formula	symmetry	system	theory	remark	ΔHf [eV/atom]	experiment
monoclinic ordered Mg0.375Zn0.625O	Pm	Pm order with 42% unlike pairs	RPBE	doubtful: it includes the strain energy of another functional's geometry	-1.69	-
orthorhombic ZrTiGe	Cmcm	-	vdW-DF-cx	-	-0.66	-
TaN	P-62m	-	DFT (PBEsol)	doubtful: it includes the strain energy of another functional's geometry	-1.57	TaN (hexagonal): formation enthalpy -251 kJ/mol (298 K)
trigonal WAlCP	P3m1	-	DFT (r2SCAN)	doubtful: it includes the strain energy of another functional's geometry	0.16	-
trigonal SrGeTeS6	P312	-	DFT (PBE)	-	-0.34	-
trigonal Au2LiNaTe2	P-3m1	-	PET-OMat-S (machine-learned potential)	-	-0.50	-
trigonal Ge2Sb2Se5	P-3m1	-	WC	doubtful: it includes the strain energy of another functional's geometry	-0.25	-
Zn4Te3Se	P-43m	-	DFT (LDA)	-	-0.44	-
orthorhombic VYO3	Pnma	started as P21/c	DFT (PBE)	doubtful: it includes the strain energy of another functional's geometry	-3.03	-
hexagonal PbCdCa	P-62m	-	PET-OMat-S (machine-learned potential)	-	-0.40	-
orthorhombic RuGdB4	Pbam	-	PBE+U	-	-0.58	-
rhombohedral ordered PbS0.5Se0.5	R-3m	-	DFT (PBE)	-	-0.55	-